Ga3 In5 Se8 in Pm, monoclinic; GW (G₀W₀@r²SCAN); theoretical largest energy gap near the Fermi level: 1.422 eV; theoretical E_LUMO − E_HOMO: 1.422 eV
Rh1 Sb2 Ti5 (101) surface in I4/mcm, tetragonal, 11.5-Å-thick slab; r²SCAN+SOC (remark: doubtful: it includes the strain energy of another functional's geometry); surface formation energy: 1.61 J/m^2
Bi3 In4 O8 Sb1 in R-3m, rhombohedral; TM (remark: doubtful: it includes the strain energy of another functional's geometry); E_f: -1.33 eV/atom
Ga1 In1 N3 Y1 in P2_1, monoclinic; PET-OMat-S+D3(BJ) (machine-learned potential) (remark: without LO-TO splitting); maximum zone-center phonon frequency (no LO-TO splitting): 626 cm^-1
Co3 Nb2 Sn1, thin film exposing the (10-10) face, approximately 9 Å thick, indexed in the ordered unit cell, with Pt on the outermost Co sites; HSE03+SOC; E_vac − EF: 4.62 eV
Ga2 In2 O8 Sn1 in C2/m, monoclinic, neutral point defect In_Ga, 39-atom supercell, referenced to the pure elements; HSE06 (remark: doubtful: it relaxed to a cell whose proportions differ from the given one's by over 8%); E_f: 0.80 eV
Co1 La6 Rh1 in R-3, rhombohedral, point defect Ru_Rh, 1/4 substitution; SOGGA; substitutional energy: 0.75 eV
As1 Hf1 Mo1 in P31m, trigonal, neutral point defect O_i, cell size N_atoms = 27; HSE06; electronic DOS in a window of about ±0.4 eV centered on the Fermi energy: 0.284 states/eV per atom
orthorhombic perovskite NaCoF3 (100) surface, 5.6-Å-thick slab; r²SCAN+rVV10 (remark: not the ground state); EA: 3.44 eV
plutonium disilicide in P6/mmm, hexagonal; r2SCAN (remark: not the ground state); electronic DOS in a window of about ±0.4 eV centered on the Fermi energy: 1.260 states/eV per atom; spin polarization around the Fermi energy: 56.53 %; largest local magnetic moment (spin contribution): 5.125 Bohr magnetons
Au1 Mg1 Pd1 Zn1 (110) surface in F-43m, cubic, 6.6-Å-thick slab; HSE06; theoretical band-gap energy: 0.00 eV
As1 In7 P6 in Cm, monoclinic; HSE06; theoretical largest energy gap near the Fermi level: 1.185 eV; theoretical E_LUMO − E_HOMO: 1.185 eV
rock-salt TiN in Fm-3m, Rh substituting for Ti, 1 in 16; r2SCAN; substitutional energy: 5.88 eV
Bi3 Pd2 Sr2, thin film exposing the (100) face, approximately 11 Å thick, indexed in the ordered unit cell, with Sb on the outermost Bi sites; PBEsol; E_vac − EF: 3.17 eV
Ge2 Pt3 Si1 Ti3 in Imm2, orthorhombic; r²SCAN+SOC (remark: doubtful: it includes the strain energy of another functional's geometry); E_f: -1.01 eV/atom
Ge5 Si1 in P2_1, monoclinic, point defect Al_Ge (site 2 of 5), 1/20 substitution; r²SCAN+SOC; theoretical E_LUMO − E_HOMO: 0.000 eV